Calculated properties

With HSE06 on r2SCAN geometries, we obtain for an O atom (bonded to 1 In and 3 Zn at 1.91 to 2.19 Å) in a-In–Ga–Zn–O with cation ratio In:Ga:Zn = 5:1:6 (defect-free, quenched sample 1) (remark: such values missed their lab check; a learned potential made the glass) a nuclear quadrupole coupling constant C_Q of ¹⁷O of 1.48 MHz. With r2SCAN+rVV10, we obtain for the etch step (*O)3SiCl + HF(g) + NH3(g) → (*O)3SiF + HCl(g) + NH3(g) (HF replacing Cl, with NH3 as the proton's relay) on low-cristobalite SiO2(101) surface with 4.9 Cl per 100 Å² (1.63 nm² cell) (remark: this method missed its lab check on barriers) a forward barrier from the adsorbed state of 0.27 eV, a transition-state energy relative to the separated reactants of -0.81 eV and an overall Ea (max. rise from any state to a later one, incl. desorption) of 0.87 eV. With r2SCAN + harmonic transition-state theory, we obtain for H migration by the interstitial mechanism in Ni2Si in Pnma (no tunneling, in the fastest direction, along [010]) (remark: not checked against measurements; reaching this path from the most stable site may cost more) a log10 of the diffusion coefficient in m²/s at 100 °C of -12.5, a log10 of the diffusion coefficient in m²/s at 400 °C of -9.6, a log10 of the diffusion coefficient in m²/s at 800 °C of -8.3, an effective activation energy of diffusivity, −kB d(ln D)/d(1/T), at 400 °C of 0.48 eV and a log10 of the diffusion pre-exponential factor D0 (m²/s) at 400 °C of -6.0. Calculations on an In atom (bonded to 4 O; to 5 O without the defect; 2.54 Å from the defect) at an O vacancy (charge +2; the missing O was bonded to 1 In, 1 Ga and 1 Zn; nearest metals In at 2.5 Å, Zn at 2.7 Å, Ga at 2.8 Å, Zn at 3.0 Å and In at 3.1 Å) in low-density non-crystalline InGaZnO4 (mass density 5.24 g/cm³) with LAK on r2SCAN geometries (remark: such values missed their lab check, which had only other elements; a learned potential made the glass) yield a ¹¹⁵In nuclear quadrupole coupling constant (C_Q) of -243 MHz.